DFT results

r2SCAN on r2SCAN+rVV10 geometries predicts that a C atom (in a molecule with no bond to the surface; bonded to H and 2 C; one of 2 alike) of intact adsorbed Pd(acac)2 on α-cristobalite SiO2(101) slab with single (Q3) silanols at a coverage of 4.9 nm⁻² (coverage 0.61 per nm²) has a ground-state partial charge on C from Bader analysis of 0.10 e, a net Bader charge of the core-ionized carbon atom, core-hole charge included of -1.26 e, a Bader electrons gained by the adsorbate upon core-hole creation (overestimates the charge transfer) of 0.07 and a max–min spread in initial-state C 1s chemical shifts among like atoms of 0.20 eV. r2SCAN on r2SCAN+rVV10 geometries gives a C atom (bonded to 3 C and Ru; one of 2 alike) of intact adsorbed Ru(EtCp)2 on F-terminated amorphous HfO2 (6.7 F nm⁻²) (coverage 0.84 per nm²) (remark: one small patch, and a learned potential made the glass; the surface is metastable, as it has a lower form) a ground-state partial charge on C from Bader analysis of -0.12 e, a net Bader charge of the core-ionized carbon atom, core-hole charge included of -1.16 e, a Bader electrons gained by the adsorbate upon core-hole creation (overestimates the charge transfer) of 0.08 and a max–min spread in initial-state C 1s chemical shifts among like atoms of 0.13 eV. r2SCAN on r2SCAN+rVV10 geometries gives a C atom (bonded to 2 H, C and Si) of intact adsorbed Si(nPr)Cl3 on ZrO2(-111) (monoclinic, hydroxylated, bridging OH at 4.5 nm⁻²) (coverage 0.75 per nm²) (remark: partly dissociated, with a bond stretched by over 18%; at best metastable, as a reacted form is lower; a bond of the surface opens) a ground-state partial charge on C from Bader analysis of -0.59 e, a net Bader charge of the core-ionized carbon atom, core-hole charge included of -1.35 e and a Bader electrons gained by the adsorbate upon core-hole creation (overestimates the charge transfer) of 0.16.